We ran HSE06 on an Alᵢ center in cubic indium phosphide (space group F4̄3m) (remark: a lower state may be missing; this method missed its lab check) and found that its highest stable charge is 3 e and its lowest stable charge is 0.00 e.
We ran HSE06 on a W_Ga center in rhombohedral indium gallium zinc oxide (space group R3m) (remark: a further charge may be stable) and found that its highest stable charge is 3 e and its lowest stable charge is 0.00 e.
We ran r2SCAN with HSE06 band edges on a Zn_Ge center in α-quartz germanium dioxide (space group P3₁21) (remark: a further charge may be stable) and found that its highest stable charge is 0.00 e and its lowest stable charge is -2 e.
When a Nb_Hf center in polar orthorhombic hafnium oxide (space group Pca2₁) is calculated with HSE06 (remark: a further charge may be stable; this method missed its lab check), the highest stable charge is 1 e.
We ran DD-RSH-CAM on a P_Si center in zinc-blende GeSi (remark: this method missed its lab check) and found that its highest stable charge is 1 e and its lowest stable charge is 0.00 e.
When a Fe_Si center in 4H-silicon carbide (on the 2b site with 4 C neighbours at a mean 1.89 Å) is calculated with HSE06 (remark: this method missed its lab check), the highest stable charge is 1 e.
We ran DD-RSH-CAM on Br on O's site in bixbyite In2O3 (space group Ia-3) (remark: a further charge may be stable; this method missed its lab check) and found that its highest stable charge is 1 e and its lowest stable charge is 0.00 e.
We ran DD-RSH-CAM on an Ag_Ga center in CuAu-I GaAlAs₂ (an ordered alloy) (remark: a charge may not be stable) and found that its highest stable charge is 1 e.
When a Mo_Ta center in B-tantalum pentoxide (space group C2/c) is calculated with r2SCAN with HSE06 band edges, the highest stable charge is 1 e.
We ran DD-RSH-CAM on a Liᵢ center in tetragonal GeSi₃ (space group P4̄m2) (an ordered alloy) (remark: a lower state may be missing; this method missed its lab check) and found that its highest stable charge is 1 e and its lowest stable charge is 0.00 e.
We ran r2SCAN with HSE06 band edges on a Coᵢ center in monoclinic GaAl₇N₈ (space group Cm) (an ordered alloy) (remark: a lower state may be missing; a further charge may be stable) and found that its highest stable charge is 3 e and its lowest stable charge is -1 e.
When a Znᵢ center in cubic boron nitride is calculated with DD-RSH-CAM (remark: a lower state may be missing; a further charge may be stable; this method missed its lab check), the highest stable charge is 2 e.
We ran DD-RSH-CAM on a Sn_In center in cubic indium arsenide (space group F4̄3m) (remark: this method missed its lab check) and found that its highest stable charge is 1 e and its lowest stable charge is 0.00 e.
We ran HSE06 on interstitial Pt in MgO (space group Fm-3m) (remark: a lower state may be missing; the guest may have taken a host atom's site; a further charge may be stable; this method missed its lab check) and found that its highest stable charge is 4 e.
When an Ag_Al center in monoclinic InAl₇N₈ (space group Cm) (an ordered alloy, on the 2a site with 4 N neighbours at a mean 1.91 Å) is calculated with r2SCAN with HSE06 band edges (remark: a further charge may be stable), the highest stable charge is 0.00 e and the lowest stable charge is -2 e.
We ran HSE06 on Ta on B's site in cubic BAs (space group F-43m) (remark: a charge may not be stable) and found that its highest stable charge is 2 e and its lowest stable charge is -2 e.
We ran r2SCAN with HSE06 band edges on Pt on Ge's site in diamond-cubic Ge (space group Fd-3m) (remark: a further charge may be stable; this method missed its lab check) and found that its highest stable charge is 0.00 e and its lowest stable charge is -1 e.
We ran DD-RSH-CAM on a Ti_Ge center in orthorhombic germanium selenide (remark: this method missed its lab check) and found that its highest stable charge is 1 e and its lowest stable charge is 0.00 e.
When Mn on Al's site in zinc-blende AlAs (space group F-43m) is calculated with HSE06 (remark: a charge may not be stable; this method missed its lab check), the highest stable charge is 1 e.
We ran HSE06 on a F_S center in 3R-molybdenum disulfide (on the 3a site with 3 Mo neighbours at a mean 2.40 Å) (remark: this method missed its lab check) and found that its highest stable charge is 1 e.
When a Cuᵢ center in tausonite (strontium titanate) is calculated with HSE06 (remark: a further charge may be stable; a lower state may be missing; this method missed its lab check), the highest stable charge is 3 e and the lowest stable charge is 0.00 e.
When a Li_Zn center in sphalerite zinc selenide is calculated with DD-RSH-CAM (remark: a further charge may be stable; this method missed its lab check), the highest stable charge is 1 e and the lowest stable charge is -1 e.
When a Naᵢ center in cubic cuprous oxide (space group Pn3̄m) is calculated with r2SCAN with HSE06 band edges (remark: a lower state may be missing), the highest stable charge is 1 e and the lowest stable charge is 0.00 e.
When interstitial Mo in ScAl7N8 (space group Cm) (an ordered alloy) is calculated with r2SCAN with HSE06 band edges (remark: a lower state may be missing; a further charge may be stable), the highest stable charge is 5 e and the lowest stable charge is 0.00 e.